First-principles data

Task: estimate the r2SCAN+rVV10 result for the reaction Al-O-H* + SiMe3(NMe2) → Al-O-SiMe3* + HNMe2 (next cycle's ligand exchange; following O-H* + AlMe3 → O-AlMe2* + CH4 and then O-AlMe2* + H2O → O-AlMe(OH)* + CH4 and then O-AlMe(OH)* + H2O → O-Al(OH)2* + CH4; the grafted Al is bonded to one O and one OH of the surface) on hydroxylated α-cristobalite SiO2(101) (single silanols, 4.9 OH/nm²) (slab area 1.63 nm² per cell) (remark: includes a rearrangement of the surface; the starting surface has a lower form).
Answer: zero-point energy correction to the adsorption energy before reaction -0.01 eV